Computed values

With DFT (LDA), we obtain for a 3-layer stack of α-In2Se3-type In2S3 (fourfold side down) in AbBcA BaAcB AbBcA stacking (bottom-up stacking notation, uppercase anions) (remark: not checked against measurements; rough, as the gap is nearly or fully closed) an electrostatic potential step (vacuum above minus below) of -2924.6 mV and an out-of-plane 2D polarization (positive upward) of -25.895 pC/m.
Calculations on a BP/WSSe heterobilayer (BP above, WSSe ordered S–W–Se bottom to top) in the AbA Ba stacking (stacking notation starts at the bottom, capitals mark anions, common in-plane lattice imposed on the layers) with optB86b-vdW (remark: not checked against measurements) yield an electrostatic potential step (vacuum above minus below) of 784.0 mV, an interlayer shear mode of rigid layers of 12.5 cm-1 and an interlayer breathing mode of rigid layers of 51.9 cm-1.